Crystal, Symmetry, Case, Method, Remark, Seebeck coefficient at 900 K and a carrier concentration of 1e+18 cm⁻³ [μV K⁻¹], Seebeck coefficient at 900 K and a carrier concentration of 1e+19 cm⁻³ [μV K⁻¹], Seebeck coefficient at 900 K and a carrier concentration of 1e+20 cm⁻³ [μV K⁻¹], Seebeck coefficient at 900 K and a carrier concentration of 1e+21 cm⁻³ [μV K⁻¹]
Cu₂ZnSiTe₂Se₂, C2, hole carriers, HSE06 + SOC, -, 651, 455, 268, 127
alpha-ZrNI, Pmmn, hole carriers, r2SCAN + SOC, -, 665, 469, 289, 163
MgCd2Te3, Cc, holes, r2SCAN + SOC, -, 650, 452, 259, 96
CuRhO₂, P6₃/mmc, electrons in the conduction band, r2SCAN + SOC, "The undoped crystal's own electrons and holes change the coefficient by 10 μV/K or more up to 10¹⁸ per cm³ at 900 K, and the second set's often at heavier doping and lower temperature too. Those values hang on the gap, and on giving electrons and holes the same relaxation time. r2SCAN usually makes a gap too narrow. HSE06 gives these bands a gap of 2.25 eV", -515, -528, -339, -158